* BaS2 (barium sulfide) (C2/c, No. 15): r²SCAN+rVV10 electron m* (∥ a) 0.22 mₑ, electron mass parallel to the b-axis 0.78 mₑ, electron effective mass perpendicular to the ab plane 7.1 mₑ
* KCa2AtO6 (R3, No. 146): r²SCAN m_n* parallel to the (001) plane 1.1 mₑ, effective electron mass in the c direction 1.1 mₑ